DFT results

Compound  Symmetry  Theory  Remark  top zone-centre optical mode [1/cm]
Li3ReO4  Imm2  PBEsol  without LO-TO splitting  903